DFT results

white tin (elemental tin) / rVV10 / density of states within about 0.4 eV of the Fermi energy 0.537 states/eV per atom
CrTiCO (space group Cm), at the lattice parameters of CrTiCN / r2SCAN / density of states within about 0.4 eV of the Fermi energy 0.487 states/eV per atom / spin polarisation near the Fermi level 11.49 % / largest atomic spin magnetic moment 2.039 Bohr magnetons